Simulation summary

Crystal  System  Functional  Remark  Slab HOMO energy vs. vacuum after reaction (any gas-phase product removed) [eV]  Lowest unoccupied eigenvalue of the final-state slab (E<sub>vac</sub> = 0, any gas-phase product removed) [eV]  Outward dipole moment change Δμ per cell after the reaction step, relative to the surface before it, excluding any gas-phase product [e Å]
dried amorphous SiO2, with strained, exposed Si and 1.4 free OH per nm²  reaction O-H* + InMe3 → O-InMe2* + CH4 (first ligand exchange), simulation box cross-sectional area: 1.45 nm2  r2SCAN+rVV10  one patch of a glass that a learned potential made  -6.78  -2.18  0.02